Mg$_{4}$Pb$_{4}$Te$_{3}$SSe$_{4}$ in P1, No. 1 was studied in DFT-HSE06 (remark: doubtful), where its CBM effective mass equals 0.25 m_0.
A two-dimensional (2D) nanosheet of aluminium thiophosphate (AlPS$_{4}$) in C2/m, No. 12 (2 layers) was studied in BLYP+D3, where its CBM effective mass equals 0.47 m_0.
CdGa4P4Se in Cm was studied in DFT-PBEsol, where its CBM effective mass equals 0.10 m_0.
A two-dimensional (2D) nanosheet of MgMn$_{2}$O$_{8}$ in P-3m1, No. 164 (1 layer) was studied in HSE06+D3 (remark: doubtful), where its CBM effective mass equals 4.88 m_0.